First-principles data

| Crystal | Space group | Case | Functional | Remark | Result |
|---|---|---|---|---|---|
| Ti2AlC MAX phase | - | Si(C) center, 1 in 8 | DFT-PBEsol | - | density of states N(E) averaged over approximately EF ± 0.4 eV 0.429 states/eV per atom |
| Hf3TaAl2C2 | P3m1 | Sc substituting for Hf (site 2 of 3), 1 in 12 | MS-PBEl | - | density of states N(E) averaged over approximately EF ± 0.4 eV 0.337 states/eV per atom |
| Ag5 Se4 | I4/m | - | DFT (r2SCAN) | - | density of states N(E) averaged over approximately EF ± 0.4 eV 0.487 states/eV per atom |
| C2 Ga1 Si1 Ti4 | P-6m2 | neutral Ga(Ti) center (site 2 of 2), 32-atom cell | DFT (LDA) | - | density of states N(E) averaged over approximately EF ± 0.4 eV 0.375 states/eV per atom |
| Al1 Mg3 Pd4 | I4/mmm | neutral V(Al) center, 32-atom cell | r2SCAN+D3(BJ) | - | density of states N(E) averaged over approximately EF ± 0.4 eV 0.344 states/eV per atom |
| Bi1 In9 Sn2 | P4/mmm | neutral C(i) center, 24-atom cell | hybrid DFT (HSE06) | doubtful: the cells may differ in a second way, such as a distortion that only some of them made, so their differences needn't come from the stated change | density of states N(E) averaged over approximately EF ± 0.4 eV 0.417 states/eV per atom |
| O1 P2 S3 Sc6 | P-1 | Sb(P) center, 1 in 6 | DFT (LDA) | - | density of states N(E) averaged over approximately EF ± 0.4 eV 0.417 states/eV per atom |
| Ag7 Au2 | P-62m | - | vdW-DF2 | - | density of states N(E) averaged over approximately EF ± 0.4 eV 0.268 states/eV per atom |
| Mn1 Nb2 Si2 | P4/mbm | Sb(Si) center, 1 in 12 | DFT (r2SCAN) | not the ground state | density of states N(E) averaged over approximately EF ± 0.4 eV 0.448 states/eV per atom; spin polarization ratio near the Fermi energy 28.88 %; total magnetic moment per cell 18.85 μ_B; largest on-site spin moment 3.527 μ_B |
| Ba2CuN2 | I4/mmm | K substituting for Ba, 1 in 10 | SCAN+rVV10 | - | density of states N(E) averaged over approximately EF ± 0.4 eV 0.611 states/eV per atom |
| B1 Co4 La1 | P6/mmm | Ba(La) center (20-fold site), 1 in 6 | r2SCAN+rVV10 | - | density of states N(E) averaged over approximately EF ± 0.4 eV 0.793 states/eV per atom; spin polarization ratio near the Fermi energy -54.99 %; total magnetic moment per cell 25.46 μ_B; largest on-site spin moment 1.952 μ_B |
| Ag2 Ba1 Bi2 | P-1 | - | DFT (LDA) | - | density of states N(E) averaged over approximately EF ± 0.4 eV 0.336 states/eV per atom |
| Ir6 Mo1 V1 | P-6m2 | neutral O(i) center, 24-atom cell | DFT (LDA) | - | density of states N(E) averaged over approximately EF ± 0.4 eV 0.547 states/eV per atom |
| Cu1 Mn1 Te2 | P-4m2 | neutral Mn(Te) center, 32-atom cell | DFT (LDA) | - | density of states N(E) averaged over approximately EF ± 0.4 eV 0.452 states/eV per atom; spin polarization ratio near the Fermi energy 61.97 %; total magnetic moment per cell 39.01 μ_B; largest on-site spin moment 4.603 μ_B |
| Cu2GeTe3 (copper germanium telluride) | Cc | neutral H(i) center, 36-atom cell | TM | - | density of states N(E) averaged over approximately EF ± 0.4 eV 0.267 states/eV per atom |
| Ba1 Pt1 Sr1 | P3m1 | - | r2SCAN+SOC | - | density of states N(E) averaged over approximately EF ± 0.4 eV 0.475 states/eV per atom |
| Sc4Ge2O | I4/mmm | Sn substituting for Ge, 1 in 10 | r2SCAN+SOC | - | density of states N(E) averaged over approximately EF ± 0.4 eV 0.749 states/eV per atom |
| kotulskite (PdTe) | P63/mmc | Ge substituting for Pd, 1 in 16 | r2SCAN+D3(BJ)-ATM | - | density of states N(E) averaged over approximately EF ± 0.4 eV 0.505 states/eV per atom |
| Au1 C2 Ga1 Ti4 | P-6m2 | - | r2SCAN-L | - | density of states N(E) averaged over approximately EF ± 0.4 eV 0.576 states/eV per atom |
| 1T-platinum diselenide | P-3m1 | Na(Pt) center, 1 in 18 | r2SCAN+rVV10 | - | density of states N(E) averaged over approximately EF ± 0.4 eV 0.220 states/eV per atom |
| Ge1 Ru3 Si1 W1 | I4/mmm | - | SCAN+rVV10 | - | density of states N(E) averaged over approximately EF ± 0.4 eV 0.408 states/eV per atom |
| Zr7CN6 | C2/m | neutral Zr vacancy (site 3 of 4), 42-atom cell | r2SCAN+SOC | - | density of states N(E) averaged over approximately EF ± 0.4 eV 0.271 states/eV per atom |
| Au1 La1 Si3 Y1 | Fmmm | neutral Si(Au) center, 24-atom cell | HISS+SOC | - | density of states N(E) averaged over approximately EF ± 0.4 eV 0.265 states/eV per atom |
| YRhAl5 | P4/mmm | neutral Y-on-Al antisite (11-fold site), 56-atom cell | HSE12 | doubtful | density of states N(E) averaged over approximately EF ± 0.4 eV 0.202 states/eV per atom |
| La1 Ru1 | P6_3/mmc | neutral C(i) center, 32-atom cell | rev-vdW-DF2 | doubtful | density of states N(E) averaged over approximately EF ± 0.4 eV 0.639 states/eV per atom |
| h-iron(II,III) oxide | Cmcm | Mo(Fe) center (site 1 of 2), 1 in 18 | DFT-PBEsol | not the ground state; doubtful: the cells may be in different spin or electronic states, so their differences needn't come from the stated change | density of states N(E) averaged over approximately EF ± 0.4 eV 0.739 states/eV per atom; spin polarization ratio near the Fermi energy -62.67 %; total magnetic moment per cell 59 μ_B; largest on-site spin moment 3.627 μ_B |
| Ba1 Rh2 Zn1 | R-3m | Ag(Rh) center, 25% Ag | DFT (LDA) | - | density of states N(E) averaged over approximately EF ± 0.4 eV 0.622 states/eV per atom |
| Ga4 Ir1 La2 Pt3 | C222 | - | HISS | - | density of states N(E) averaged over approximately EF ± 0.4 eV 0.434 states/eV per atom |
| L12 Au3Cu | - | Pb(Au) center, 1 in 24 | DFT-PBEsol | - | density of states N(E) averaged over approximately EF ± 0.4 eV 0.313 states/eV per atom |
| Au2 Mg1 Y1 | Fm-3m | Ni(Au) center, 1 in 16 | DFT (r2SCAN) | - | density of states N(E) averaged over approximately EF ± 0.4 eV 0.513 states/eV per atom |
| La2 Mg1 Y1 | C2/m | neutral V(La) center (13-fold site), 32-atom cell | r2SCAN+SOC | - | density of states N(E) averaged over approximately EF ± 0.4 eV 1.237 states/eV per atom |
| Os2 Si2 U1 | C2/m | neutral V(Os) center, 30-atom cell | DFT-PBEsol | - | density of states N(E) averaged over approximately EF ± 0.4 eV 1.206 states/eV per atom; total magnetic moment per cell 0.000 μ_B; largest on-site spin moment 1.420 μ_B |